Calculated properties

## an extra Mo atom in densified amorphous SiO2, charge +1, mean over cells
r²SCAN results
remark: the glass is a bond-switching model; an electronic state is unsure
Bader charge of Mo (at the transition state of migration): 0.94 e
net spin moment (at the transition state of migration): 5 μB
distance from Mo to its nearest atom (at the transition state of migration): 2.29 Å
strain energy of the glass (at the transition state of migration): 0.72 eV

## excess Mo atom in non-crystalline HfAl2O5, in charge state +3, mean value across supercells
r²SCAN results
remark: a learned potential made the glass
Bader charge of Mo (at the transition state of migration): 1.79 e
net spin moment (at the transition state of migration): 3 μB
distance from Mo to its nearest atom (at the transition state of migration): 1.92 Å
strain energy of the glass (at the transition state of migration): 6.20 eV

## Ni2Si (Pnma, #62), added Mo atom, kick-out configuration on an Ni site
r²SCAN results
Bader charge of Mo: 0.54 e
magnetic moment of Mo: 0 μB
relaxation volume: 24.9 Å³
shortest Mo-Si distance: 2.43 Å
shortest Mo-Ni distance: 2.63 Å

## Ge(100)-(2×1) with every dimer capped by one OH and one H, the OH groups aligned on one side of the row, Mo atom (bonded to 2 O and 2 Cl, and to O of the surface) of intact adsorbed MoO2Cl2, 0.78 nm⁻² coverage
r2SCAN on r2SCAN+rVV10 geometries results
remark: less sure, as electrons probably drifted into a level that the hole pulls down
Bader charge of Mo (with the core hole, counting its charge): 2.13 e
adsorbate's gain of Bader electrons with the core hole (which overstates the charge transfer): 0.71

## 2H-MoS2 (P6_3/mmc, #194), Se(S)–Ti(Mo) pair, 2H, expt. lattice, -2 charge state
r²SCAN results
Bader charge of Mo (mean over 2 atoms 4.1 Å from the defect's centre): 1.21 e

## an extra Mo atom in amorphous ZrO2, charge 0, mean over cells
r²SCAN results
remark: a learned potential made the glass; an electronic state is unsure
Bader charge of Mo (at the transition state of migration): 0.99 e
net spin moment (at the transition state of migration): 0.7 μB
distance from Mo to its nearest atom (at the transition state of migration): 1.96 Å
strain energy of the glass (at the transition state of migration): 4.04 eV

## clean Ti(0001) surface, Mo atom (in Cl4Mo; bonded to 4 Cl, and to 3 Ti of the surface) of the adsorbed product of the step MoCl5 → MoCl4* + Cl*, 0.84 nm⁻² coverage
r2SCAN on r2SCAN+rVV10 geometries results
remark: the product may have lower forms
Bader charge of Mo (ground state): 0.22 e
Bader charge of Mo (with the core hole, counting its charge): 0.04 e
adsorbate's gain of Bader electrons with the core hole (which overstates the charge transfer): 1.07

## AlOs (Pm-3m, #221), vacancy-mediated Mo diffusion, starting from Mo_Os + V_Os, lowest-energy pair with Mo moved to the Al site
r²SCAN results
Bader charge of Mo (at the transition state): -0.10 e
magnetic moment of Mo (at the transition state): 0 μB
relaxation volume (at the transition state): 5.7 Å³
shortest Mo-Os distance (at the transition state): 2.56 Å
shortest Mo-Al distance (at the transition state): 2.57 Å

## an extra Mo atom in amorphous SiO2 of low density, charge 0, mean over cells
r²SCAN results
remark: the glass is a bond-switching model
Bader charge of Mo (at the transition state of migration): 0.55 e
net spin moment (at the transition state of migration): 4 μB
distance from Mo to its nearest atom (at the transition state of migration): 2.05 Å
strain energy of the glass (at the transition state of migration): 1.60 eV

## clean Mo(110) surface, surface Mo atom (bonded to 10 Mo, and to S of the adsorbate; level with the adsorbate-free surface's top heavy atom) beside reacted SF4 (split into S (on Mo) and 4 × F (on Mo)), 0.89 nm⁻² coverage
r2SCAN on r2SCAN+rVV10 geometries results
remark: other products may be lower
Bader charge of Mo (ground state): 0.22 e
Bader charge of Mo (with the core hole, counting its charge): -0.24 e